When rhombohedral In2Al3N5 in R-3m (uniaxial [11-20] strain of +2%, laterally clamped) is calculated with PBEsol, the energy relative to the unstrained cell is 5.038 meV/atom and the uniaxial stress, positive in tension is 8.142 GPa.
We ran AM05 on KBr2 in C2/m (+4.5% biaxial strain in the (100) plane) and found that its energy relative to the unstrained cell is 5.867 meV/atom and its mean in-plane stress, positive in tension is 0.476 GPa.
When rhombohedral SrCaBi2O6 in R3 (-1.5% (10-10) biaxial strain) is calculated with rev-vdW-DF2, the energy relative to the unstrained cell is 2.932 meV/atom and the mean in-plane stress, positive in tension is -1.977 GPa.
When orthorhombic Sn2Ge4SiC in Fmm2 (uniaxial [001] strain of +2.4%, laterally clamped) is calculated with GFN1-xTB (tight binding), the energy relative to the unstrained cell is 4.259 meV/atom and the uniaxial stress, positive in tension is 2.525 GPa.